Compound  Symmetry  Case  Method  Remark  Result
reaction cymene* + O* → cyclo[C(C(CH3)2)CHCHC(CH3)CHCH]* + OH* on Ru(0001)  -  cymene: p-cymene  rev-vdW-DF2  not checked against measurements  reaction energy (each species adsorbed separately) 0.08 eV
perovskite SrHfO3 supercell of 8 formula units with 1 Hf replaced by Y and 1 H added interstitially  -  lowest arrangement found, stress-free, space group P1, pseudocubic axes a ≤ b ≤ c  PBEsol on r2SCAN+rVV10 geometries  not checked against measurements  mean Born effective charge of Sr along a 2.43 e; mean Born effective charge of Sr along b 2.54 e; mean Born effective charge of Sr along c 2.53 e; mean Born effective charge of Hf along a 5.67 e; mean Born effective charge of Hf along b 5.47 e; mean Born effective charge of Hf along c 5.62 e
methylated amorphous SiO2 (a model of SiOCH), with 2.8 Si-CH3 and 1.4 OH per nm²  -  reaction O-H* + Ru(tmm)(CO)3 → O-Ru(CO)3(tmm·H)* (Ru(tmm)(CO)3 = tricarbonyl(trimethylenemethane)ruthenium) at a full inhibitor layer of acetic acid (bound by AcOH + OH* → C2H3O2* + H2O; 0.7 per nm²), 1.45 nm² cell  ωB97M-V//r2SCAN+rVV10  not checked against measurements; one patch of a glass that a learned potential made; the slab may have a lower form  transition-state energy (relative to the separated reactants) 2.16 eV; activation barrier (from the adsorbed state) 2.72 eV; shift of the transition-state energy by the inhibitor (inhibited less uninhibited surface, each at its best site) 1.52 eV; reaction energy (from the separated reactants to the adsorbed products) 0.97 eV
silicon dangling bond back-bonded to one silicon and two germanium atoms near the interface of HfO2/SiO2 on Si0.75Ge0.25(001) biaxially strained to match silicon  -  0.6 Å into the Si0.75Ge0.25 from interface 4, the lower (001) face of Si0.75Ge0.25 against SiO2, total charge 0, reaction: Si• + H2 → Si-H + H  HSE  one path at one site in one model; the released atom ends up bonded, not free; an end point may not be fully relaxed; more than one step, with one saddle converged; this method missed its lab check  forward barrier 1.03 eV
neutral Zr atom interacting with a neutral Bi atom in vacuum  -  lowest electronic state found, head-on collision, by centre-of-mass energy  scalar-relativistic r2SCAN  not checked against measurements  distance of closest approach (at 300 eV) 1.000 Å; distance of closest approach (at 1000 eV) 0.745 Å; distance of closest approach (at 3000 eV) 0.541 Å
α-Al2O3  R-3c  vacancy of Al, charge +2, spin 3/2, about C1 symmetry, nucleus: O with 3 Al at 1.87 to 1.93 Å, with the most spin, mean of 2 alike  HSE  a lower, rearranged state exists; the state is in doubt  net p spin on the atom (in its PAW sphere) 0.648 electrons
GaAs (F-43m) with Mg on 3.12% of the Ga sites (6.9×10²⁰ cm⁻³)  -  periodic array of neutral dopants, at the undoped r2SCAN lattice, no spin-orbit coupling  LAK on r2SCAN geometries  not checked against measurements  energy of the conduction valley at L relative to the band edge (undoped host) 0.269 eV; change on doping in the energy of the conduction valley at L relative to the band edge 0.012 eV
bare NiAl(110)  -  N atom (bonded to 2 C and Al) of intact adsorbed Al(NMe2)3, coverage 1.08 per nm²  RPBE ΔSCF on r2SCAN+rVV10 geometries  its lab check passed, but had no case like this; the hole is probably overscreened in this small cell  core-level N 1s binding energy (from the Fermi level, calibrated to one measured line) 397.60 eV
nickel monosilicide  No. 62  v_Si  PBEsol + dilute-defect thermodynamics  the same calculation in r2SCAN missed its lab check on diffusion in compounds  effective (Arrhenius) formation energy at 300 °C (stoichiometric crystal) 1.57 eV; effective (Arrhenius) formation energy at 300 °C (0.2 at.% excess Ni) 0.71 eV; effective (Arrhenius) formation energy at 300 °C (0.2 at.% excess Si) 2.79 eV
O-deficient site (V_O) with added S close to the a-SiO2/a-InGaZnO4 interface  -  0.8 Å into the amorphous InGaZnO4 from interface 1  HISS  one site in one model; a metastable level in HSE06; the glass itself may hold the carrier; the same calculation in HSE06 missed its lab check  transition level above valence band of amorphous InGaZnO4 (+2/+1) 2.87 eV
wurtzite AlN containing 50 at.% scandium relative to total cations  -  (0001) film at +2% biaxial strain, one quasi-random Al24Sc24N48 cell, lowest unconstrained path found for polarization reversal in 48 formula units  r2SCAN+rVV10  -  volume per cation site (at the transition state) 23.00 Å³; c/a ratio (at the transition state) 1.291; computed band gap (at the transition state) 1.5 eV
CH2CH(ads) → C2H2(ads) + H(ads) on CoSi(100) with mixed Co/Si termination  -  -  optB88-vdW//rev-vdW-DF2  the same calculation in rev-vdW-DF2 missed its lab check  activation barrier from the adsorbed reactant 1.57 eV
sinoite (disilicon dinitride oxide)  -  v_O–v_Si, charge -1, spin 1/2, about C1 symmetry, nucleus: Si with 3 N at 1.63 to 1.78 Å and 1 O at 1.67 Å, 4.45 Å from the atom with the most spin  HSE  the isotropic part lacks core polarization  isotropic ²⁹Si hyperfine coupling a -8.93 MHz; axial ²⁹Si hyperfine coupling b (A∥ = a + 2b) -1.20 MHz
gaseous GaH3(NMe3)  -  name: trihydrido(trimethylamine)gallium  ωB97X-D3(BJ)  -  Ga-H distance (center to ligand) 1.585 Å; Ga-N distance 2.125 Å; H-Ga-H angle 117 degrees; H-Ga-N angle 99 degrees
a-InGaZnO4 obtained at a quenching rate of 3 K ps⁻¹  -  O atom (bonded to 2 In and 1 Ga; to 2 In, 1 Ga and 1 Zn without the defect; 3.36 Å from the defect) at an O vacancy (charge 0; the missing O was bonded to 1 In, 1 Ga and 1 Zn; nearest metals In at 1.7 Å, Zn at 2.0 Å, Ga at 2.1 Å, Zn at 2.8 Å and Ga at 3.1 Å)  LAK on r2SCAN geometries  such values missed their lab check; a learned potential made the glass; it may ionize in a larger cell  quadrupole coupling C_Q of ¹⁷O 3.94 MHz
polar orthorhombic (Pca21) HfO2 with Sc on 3.12% of the cation sites and Ta on 3.12% of the cation sites  -  stress-free, one quasi-random Hf30ScTaO64 cell, uniform polarization reversal with the polar and spacer layers swapping roles  HSE06 on r2SCAN+rVV10 geometries  -  computed band gap (at the transition state) 5.9 eV
the gas-phase dissociative ionization e⁻ + SiMe2(nPr) → SiMe(nPr) + CH3⁺ + 2 e⁻  -  -  B2GP-PLYP-D3(BJ)//ωB97X-D3(BJ)  not checked against measurements  thermochemical threshold energy at 0 K 12.44 eV
elementary step cyclo[C(CH3)(NCH3)N(CH3)SiH]* → cyclo[C(CH3)(NCH3)N(CH3)Si]* + H* on the Ir(111) surface  -  -  rev-vdW-DF2  -  Si-H distance in the transition state (breaking bond) 1.57 Å; magnitude of the transition state's imaginary frequency (rigid slab) 510 cm-1; net Bader charge on the adsorbate in the transition state 0.56 e; zero-point correction to the forward barrier -0.07 eV
Si4O5N2 on (001) silicon  -  N atom (bonded to 1 H at 1.05 Å and 3 Si at 1.84 to 1.89 Å; bonded to the added H; 0.1 Å into the amorphous Si4O5N2 from the interface) at interstitial H (charge +1; at the interface) in a stack  r2SCAN ΔSCF on HSE06 geometries  atoms' shifts narrowly missed their lab check; one small model of the interface  core-level N 1s binding-energy shift (relative to the mean line inside the amorphous Si4O5N2 without the defect) 1.61 eV
amorphous HfO2 with 6.7 OH per nm²  -  dimethylbis(methylcyclopentadienyl)hafnium adsorbed on a full inhibitor layer of (dimethylamino)trimethylsilane (bound by SiMe3(NMe2) + H* → SiC3H9* + C2H7N; 2.5 per nm²), 1.19 nm² cell  transition-state theory on ωB97M-V//r2SCAN+rVV10  not checked against measurements; one patch of a glass that a learned potential made; with estimated vibrations  Arrhenius activation energy of molecular desorption (250 °C) 0.78 eV; log10 of the rate constant of molecular desorption in s⁻¹ (150 °C) 9.0; log10 of the rate constant of molecular desorption in s⁻¹ (250 °C) 10.8; log10 of the rate constant of molecular desorption in s⁻¹ (350 °C) 12.0
gas-phase electron–HfCl2(OH) collision process yielding the HfCl(OH)⁺ fragment ion, a neutral Cl atom and 2 free electrons  -  -  r2SCAN-D4//ωB97X-D3(BJ)  not checked against measurements  thermochemical threshold energy at 0 K 12.28 eV
gas-phase reaction Zn(acac)2(OMe2) → Zn(acac)2 + Me2O  -  acac: acetylacetonato  ωB97M(2)//PBE0-D3(BJ)  not checked against measurements; a ligand is only loosely held  bond dissociation enthalpy at 298 K 24.5 kJ/mol
(0001)-oriented titanium with a clean surface  -  etch step CHF3(g) → CHF (on 3 Ti) + 2 F (each on 3 Ti) (CHF3 breaking its C-F bond), 1.19 nm² cell  r2SCAN+rVV10  not checked against measurements; r2SCAN+rVV10's magnetism here may be an artefact  activation barrier (from the adsorbed state) 0.63 eV; transition-state energy (relative to the separated reactants) 0.44 eV; reverse barrier 7.33 eV; overall barrier (largest rise from any state to a later one) 0.63 eV
gaseous Cr(CO)5(N2)  -  -  ωB97M-V//PBE0-D3(BJ)  -  ground-state spin multiplicity 1
polar orthorhombic (Pca21) ZrO2 with Y on 6.25% of the cation sites and compensating vacancies on 1.56% of the O sites  -  (111) film at -1% biaxial strain, one quasi-random Zr30Y2O63 cell, uniform polarization reversal with oxygen crossing the cation planes, through Pbcm  r²SCAN  not checked against measurements  switching barrier 139.3 meV per formula unit; energy of the reversed state relative to the start, with the dopants left in place 5.2 meV per formula unit; spontaneous polarization (half the charge switched along c) 67.0 μC/cm²
the aqueous cleavage of the Si-O bond of Si(OH)F2-OSiH3 (a cluster model of SiO2) by H3PO4  -  3 further explicit waters, etchant at 1 mol/L, associative path  DLPNO-CCSD(T)/CBS//B3LYP-D4 plus ωB97M-V/SMD solvation  this method missed its lab check; in ωB97M-V/SMD it lies below a neighboring minimum, so is no barrier from that side  Gibbs energy of the second transition state relative to the separated reactants (H transfer, 25 °C) 57.6 kJ/mol
reaction NbH3Cp2(g) + 4 SiH3N(CH3)2(g) → NbSi2(s) + 2 cyclo[CH(SiH3)CHCHCHCH](g) + 4 CH3NCH2(g) + 13/2 H2(g)  -  -  optB88-vdW//rev-vdW-DF2  this method missed its lab check, putting depositions too far uphill  electronic reaction energy 5.43 eV; reaction free energy with each gas at 1 bar (200 °C) -0.13 eV; reaction free energy with each gas at 1 bar (300 °C) -1.10 eV; reaction free energy with each gas at 1 bar (400 °C) -2.09 eV
cobalt aluminide  No. 221  unsupported (110) film with a thickness of 0.8 nm, made, 4 atomic layers, with 8.9 O atoms/nm² adsorbed in an ordered layer on the top face  r2SCAN on rescaled PBEsol geometries  not checked against measurements  adsorption energy per O atom (against ½ O2, negative if bound, without zero-point energy) -3.53 eV
clean (110) facet of Mo  -  reaction MoCp2H2 → C10H11Mo* + H* (by C-H scission; MoCp2H2 = bis(cyclopentadienyl)dihydridomolybdenum) at a full inhibitor layer of acetic acid (bound by AcOH → C2H3O* + O* + ½ H2; 3.9 per nm²), less one molecule per cell,, 1.54 nm² cell, gas at 10 Pa  transition-state theory on optB88-vdW//r2SCAN+rVV10  not checked against measurements; a spectator ligand has slipped on or left its metal; no path to this product was searched; the inhibitors move aside, over an unknown barrier; with estimated vibrations  log10 of the net rate per site in s⁻¹, ignoring competing reactions (150 °C) -7.0; log10 of the net rate per site in s⁻¹, ignoring competing reactions (250 °C) -3.9; log10 of the net rate per site in s⁻¹, ignoring competing reactions (350 °C) -3.4
bare cubic TaN(100), distorted  -  surface Ta atom (bonded to 5 N, and to O of the adsorbate; 0.5 Å below the adsorbate-free surface's top heavy atom) beside reacted H2O (split into OH (on Ta) and H (on N)), coverage 0.65 per nm²  r2SCAN ΔSCF on r2SCAN+rVV10 geometries  its lab check passed, but had no case like this; the thin slab distorts; the surface is metastable, as it has a lower form; the slab is probably too thin, so it may be 0.4 eV off; other products may be lower  core-level Ta 4f7/2 binding-energy shift (relative to the substrate's own line) 0.45 eV; initial-state part of the Ta 4f7/2 shift (relative to the substrate's own line) 0.38 eV; final-state (screening) part of the Ta 4f7/2 shift (relative to the substrate's own line) 0.07 eV
rutile magnesium fluoride  No. 136  P_Mg  DD-RSH-CAM  the host's gap may be too wide  transition level above valence band (-1/-2) 10.79 eV; transition level below conduction band (-1/-2) 3.42 eV; transition level above valence band (-2/-3) 11.98 eV; transition level below conduction band (-2/-3) 2.23 eV
the gas-phase reaction ZrCp(OMe)3 → ZrCp(OMe)2 + OMe  -  -  a collision-limit estimate on ωB97M-V//PBE0-D3(BJ)  not checked against measurements  log10 of an upper bound on the high-pressure rate constant in s⁻¹ (200 °C) -29.0; log10 of an upper bound on the high-pressure rate constant in s⁻¹ (300 °C) -20.5; log10 of an upper bound on the high-pressure rate constant in s⁻¹ (400 °C) -14.5